compound & space group & case & theory & remark & length of the most stretched Al–N bond at 0% tensile strain [angstrom] & length of the most stretched Al–N bond at 1% tensile strain [angstrom] & length of the most stretched Al–N bond at 2.5% tensile strain [angstrom] & length of the most stretched Al–N bond at 5% tensile strain [angstrom] & length of the most stretched Al–N bond at 7.5% tensile strain [angstrom] & length of the most stretched Al–N bond at 10% tensile strain [angstrom] \\
\hline
AlN & P6$_3$mc & ordered Sn-for-Al substitution (1 per 8 Al sites), wurtzite structure, neutral Al7SnN8 cell of symmetry Cm, in tension along [0001], other stresses relaxed & r2SCAN & the cell distorts with no load, and only one orientation of that was followed & 1.948 & 1.962 & 1.987 & 2.036 & 2.100 & 2.198 \\